{"compound": "cubic zirconium oxide (111) surface", "space_group": "Fm-3m", "method": "r2SCAN+rVV10", "ionization potential [eV]": 7.21}
{"compound": "aluminium oxybromide (001) surface", "space_group": "Pmmn", "method": "r2SCAN+D4", "ionization potential [eV]": 6.86}